DFT results

According to transition-state theory on HSE06//r2SCAN+rVV10 with r2SCAN+rVV10's prefactor, a N monomer on bare AlN(101̄0) (remark: the same calculation in r2SCAN+rVV10 missed its lab check on barriers; assumes that the spin changes freely along the path) has a rate per path of hopping in the easiest direction (25 °C) of 4.2e-18 s⁻¹, a rate per path of hopping in the easiest direction (100 °C) of 6.1e-12 s⁻¹, a rate per path of hopping in the easiest direction (250 °C) of 6.6e-05 s⁻¹ and a rate per path of hopping in the easiest direction (400 °C) of 0.54 s⁻¹.
According to HSE06 on r2SCAN geometries, an In atom (bonded to 5 O; 3.41 Å from the defect) at interstitial H (charge +1; as a hydroxyl; nearest metals Ga at 2.4 Å, Zn at 2.8 Å, In at 2.8 Å, In at 3.4 Å and In at 3.5 Å) in amorphous In-Ga-Zn-O (In:Ga:Zn = 2:3:1) (remark: such values missed their lab check, which had only other elements; a learned potential made the glass) has a quadrupole coupling C_Q of ¹¹⁵In of -311 MHz.
At the transition-state theory on optB88-vdW//r2SCAN+rVV10 level, the reaction N-H* + Ru(tmm)(CO)3 → N-Ru(CO)3(tmm·H)* (Ru(tmm)(CO)3 = tricarbonyl(trimethylenemethane)ruthenium) at a full inhibitor layer of methanesulfonic acid (bound by MeSO3H + NH2* → CH3SO3* + NH3; 3.4 per nm²) on amorphous Si₃N₄, surface groups: 4.3 NH₂/nm² + 4.3 NH/nm² (1.16 nm² surface unit cell, gas-phase pressure of 10 Pa) (remark: not checked against measurements; a higher saddle may lie on the way; from a constrained structure, not a true saddle; its edge-sharing tetrahedra may be unusually reactive; one patch of a glass that a learned potential made; the product can fall back, so it assumes a further step that takes 1 s; the slab has a lower form; the true top may be higher; with estimated vibrations) shows a log10 of the net rate per site in s⁻¹, ignoring competing reactions (150 °C) of -26.6, a log10 of the net rate per site in s⁻¹, ignoring competing reactions (250 °C) of -21.6 and a log10 of the net rate per site in s⁻¹, ignoring competing reactions (350 °C) of -19.4.
At the rev-vdW-DF2 level, Ru(PF₃)₅ adsorbed on Ru(0001) with an N precoverage of 3.8 nm⁻² (periodic surface cell of 1.59 square nanometres) (remark: this method missed its lab check on clean surfaces) shows an adsorption energy (negative if bound) of -0.63 eV and a change in adsorption energy from the clean surface (positive if weaker) of -0.12 eV.
According to HSE06, an O vacancy holding two H in amorphous In-Ga-Zn oxide (In:Ga:Zn = 3:1:2) (mean over sites, Fermi level at the conduction band minimum, against ½O2 and ½H2) (remark: a learned potential made the glass; not checked against measurements) has a formation energy (charge +2) of 2.08 eV and a formation energy (charge 0) of 3.85 eV.
According to HSE06-D3(BJ)//r2SCAN+rVV10, the reaction OH* + ethanedithiol → C2H5S2* + H2O (ethanedithiol = 1,2-ethanedithiol) on amorphous Al₂O₃ film surface with an areal OH density of 7.2/nm² (1.11 nm² periodic slab model) (remark: not checked against measurements; one patch of a glass that a learned potential made; the slab has a lower form) has a reaction energy (from the separated reactants to the adsorbed products) of -0.87 eV, a reaction energy (from the separated reactants to the separated products) of -0.39 eV and a desorption energy of the gaseous product of 0.48 eV.
According to r2SCAN ΔSCF on r2SCAN+rVV10 geometries, an Al atom (in AlCl3; bonded to 3 Cl, and to O of the surface; one of 2 alike) of reacted Al2Cl6 (split into 2 × AlCl3 (on O)) on α-cristobalite SiO₂ (101) with silanol number α_OH = 4.9 nm⁻² (single silanols) (adsorbed at a surface density of 0.61 × 10¹⁴ per cm²) (remark: its lab check passed, but had no case like this; its calibration, in a metal, may not carry over; other products may be lower) has a core-level Al 2p3/2 binding energy (from the vacuum level of the adsorbate-free surface, calibrated to one measured line) of 80.77 eV.
According to r2SCAN+rVV10, single Ta atom on a freestanding hexagonal-phase SiO₂ bilayer, pristine (remark: this method missed its lab check) has a binding energy (at its deepest site, against the free atom, positive if bound) of 2.00 eV and an energy relative to bulk Ta (at its deepest site) of 6.30 eV.
At the r2SCAN level, NiAl (nickel monoaluminide) (space group Pm3̄m) (under [100] uniaxial tensile stress) (remark: past the first instability in r2SCAN) shows a strain energy (at 55% tensile strain) of 680.8 meV/atom, a strain energy (at 57.5% tensile strain) of 743.8 meV/atom, a strain energy (at 60% tensile strain) of 807.4 meV/atom, a strain energy (at 62.5% tensile strain) of 871.0 meV/atom, a strain energy (at 65% tensile strain) of 934.2 meV/atom and a strain energy (at 67.5% tensile strain) of 996.4 meV/atom.
At the CCSD(T)//ωB97X-D3(BJ) level, the gas-phase dissociative ionization e⁻ + SiCl(OMe)2 → Si(OMe)2⁺ + Cl + 2 e⁻ (remark: not checked against measurements) shows a thermochemical threshold energy at 0 K of 11.27 eV.
At the LAK on r2SCAN geometries level, an O atom (bonded to 3 In and 1 Zn; 3.53 Å from the defect) at an O vacancy (charge 0; the missing O was bonded to 1 In and 2 Ga; nearest metals Ga at 1.6 Å, Ga at 1.8 Å, In at 2.3 Å, Zn at 2.9 Å and Zn at 3.0 Å) in amorphous InGaZnO4 (remark: such values missed their lab check; a learned potential made the glass) shows a quadrupole coupling C_Q of ¹⁷O of -2.46 MHz.
According to scalar-relativistic CCSD(T), an isolated pair of neutral Mg and Tc atoms (lowest electronic state found, relative to the separate atoms) (remark: not checked against measurements; less sure, as one determinant describes the pair poorly) has an interaction energy (0.7 Å apart) of 341.0 eV and an interaction energy (0.9 Å apart) of 144.2 eV.
According to detailed balance with unit sticking on optB88-vdW//rev-vdW-DF2, SiH₃OCH(CH₂N(CH₃)₂)(CH₃) adsorbed on Si-terminated NiSi₂(111) (remark: the same calculation in rev-vdW-DF2 missed its lab check on binding energies; some starts fell apart, so it may be short-lived) has a log10 of the desorption rate constant in s⁻¹ (200 °C) of 8.1, a log10 of the desorption rate constant in s⁻¹ (300 °C) of 9.8 and a log10 of the desorption rate constant in s⁻¹ (400 °C) of 11.0.
At the RPBE//rev-vdW-DF2 level, C adatom layer on TiN(100) terminated by both N and Ti atoms (periodic surface cell of 1.07 square nanometres) (remark: not checked against measurements; the surface itself rearranges; at best metastable in rev-vdW-DF2) shows a mean formation energy per adsorbate (7.5 per nm², against CH4(g) and H2(g)) of 3.67 eV.
At the r2SCAN ΔSCF on r2SCAN+rVV10 geometries level, an O atom (in H2O, which has no bond to the surface; bonded to 2 H) of reacted H2O2 (split into H2O (with no bond to the surface) and O (on Si)) on CH₃–Si(111) with 100% coverage of the atop sites (adsorbed at a surface density of 0.87 × 10¹⁴ per cm²) (remark: other products may be lower; less sure, as electrons probably drifted into a level that the hole pulls down) shows a core-level O 1s binding energy (from the vacuum level of the adsorbate-free surface, calibrated to one measured line) of 537.98 eV.
At the HISS level, substitutional Tc on the Ga site in monoclinic Ga₂O₃ (6-fold O-coordinated Ga site, mean distance 2.00 Å, total magnetic moment 2 μB for q = +2 and 3 μB for q = +1) (remark: such values missed their lab check) shows a relaxation energy (charge +2, from the geometry of charge +1) of 1.03 eV, a Huang Rhys factor (charge +2, from the geometry of charge +1) of 21, an effective phonon energy (charge +2, along the +2/+1 configuration coordinate) of 41 meV, a relaxation energy (charge +1, from the geometry of charge +2) of 1.13 eV, a Huang Rhys factor (charge +1, from the geometry of charge +2) of 23 and an effective phonon energy (charge +1, along the +2/+1 configuration coordinate) of 43 meV.
According to RPBE on r2SCAN geometries, one impact of a neutral 6.8 eV Xe atom on pristine Pt(111) (configuration of maximum force on the projectile, approach at 30° from perpendicular, extrapolated incoming path passing two first-layer Pt atoms at 1.38 and 1.86 Å, target temperature 0 K) (remark: not checked against measurements; one trajectory, not a mean) has a potential energy (relative to the slab at rest and the projectile far away) of 3.95 eV.
According to r2SCAN-D4/SMD//B3LYP-D4, the oxidation of the Si-Si bond in the silicon cluster model SiH₂(SiH₃)-SiH₃ by Br₂ in aqueous solution (extra explicit H2O: 3, etchant: 1 mol/L, mechanism: one-step oxidation) (remark: this method missed its lab check) has a Gibbs energy of the reactant complex relative to the separated reactants (25 °C) of 32.8 kJ/mol, a Gibbs energy of the transition state relative to the separated reactants (Si-Br forms, Si-O forms, Si-Si breaks and Br-Br breaks, 25 °C) of 51.8 kJ/mol and a Gibbs energy of the product complex relative to the separated reactants (25 °C) of -270.6 kJ/mol.
According to HSE06, interstitial H in amorphous In-Ga-Zn oxide (In:Ga:Zn = 2:1:3) (mean over samples, Fermi level at the conduction band minimum, against ½H2) (remark: a learned potential made the glass; not checked against measurements) has a formation energy at the most stable site (charge +1) of -1.27 eV and a formation energy at the most stable site (charge -1, counting only the hydride at -1) of 0.73 eV.
According to a mean-field microkinetic model on r2SCAN+rVV10//rev-vdW-DF2 (worse than guessing on published processes), thermal ALD of Ir on Ir(211) from Ir(acetylacetonate)(CO)₂, followed by H₂O (doses: 10 Pa for 2 s then 100 Pa for 10 s, with 5 s purges, acac: acetylacetonate) (remark: this model missed its lab check; every site acts as a step edge in the model; the precursor already loosens a ligand as it lands; the model has no sink for the precursor's carbon, so any that stays limits growth; self-limited growth, with solid C favoured) has a net Ir growth per cycle (200 °C) of 0.21 atoms/nm².
At the ωB97M-V/SMD//B3LYP-D4 level, the first transition state in the aqueous cleavage of the Si-O bond of Si(OH)2-O in the ring Si(OH)2O(Si(OH)2O)3 (a cluster model of SiO2) by water (helped by H3PO4) (3 further explicit waters, etchant at 1 mol/L, associative path; at this point: Si-O forms) shows a Si-O Wiberg bond order (bond to the leaving group) of 0.60, an intrinsic atomic orbital charge on the central Si of 1.91 e, an intrinsic atomic orbital charge on the leaving O of -1.01 e and a Si-O Wiberg bond order (forming bond) of 0.21.
According to PBEsol + Landauer transport, the bcc Mo(110) / Pd3Si-terminated Fe2P-type Pd2Si(0001) junction (written bottom/top, 21:4 surface unit cells matched, mismatch strain up to 1.6%, each crystal twisted by 14° from the previous one (close-packed rows)) (remark: the same calculation in r2SCAN missed its lab check on sharp joins of pure metals; an idealized interface; may not be converged) has a specific resistance of 2.37 fΩ m², a mean electron reflection probability (incident from the lower Mo) of 78.3 %, a mean electron reflection probability (incident from the upper Pd2Si) of 46.0 % and a Landauer conductance per area of 0.2622 ×10¹⁵ S/m².
At the ωB97M-V without VV10//ωB97X-D3(BJ) level, gaseous HfH(NMe2)3 (name: tris(dimethylamido)hydridohafnium) shows a dipole moment of 2.01 D.
According to B2GP-PLYP-D3(BJ)//ωB97X-D3(BJ), the gas-phase dissociative electron attachment e⁻ + Hhfac → CF3CCHC(O)CF3 + OH⁻ (parent molecule: hexafluoroacetylacetone (enol)) (remark: not checked against measurements) has a thermochemical threshold energy at 0 K of 3.45 eV.